Compound; Symmetry; Method; Total (electronic + ionic) dielectric constant
triclinic Y3AuO6; P-1; r2SCAN meta-GGA; 14.6
CdZnSe2; Cm; r2SCAN and r2SCAN+rVV10; 9.7
hexagonal NaSiBO4; P6_3; r2SCAN meta-GGA; 6.4
3R-AgFeO2; -; r2SCAN+U and HSE06; 13.5
Zn2AlCr3S8; R-3m; r2SCAN and HSE06; 10.3
monocarboaluminate (Ca4Al2(CO3)(OH)12·5H2O); -; r2SCAN and r2SCAN+rVV10; 6.3
rhombohedral SrZr4(AsO4)6; R-3; r2SCAN meta-GGA; 11.5
monoclinic TmNbO4; C2/c; r2SCAN meta-GGA; 19.5